Calculated properties

r2SCAN on HSE06 geometries gives a complex of Mg replacing Si and vanadium replacing Si in 4H-SiC (4H polytype, charge -2, spin 1/2, on the quasi-cubic site of Si and the quasi-cubic site of Si, about C1 symmetry, nucleus: V with 4 C at 1.85 to 2.01 Å, part of the defect and with the most spin) (remark: not checked against measurements) a ⁵¹V nuclear quadrupole coupling constant (NQCC) of -3.87 MHz.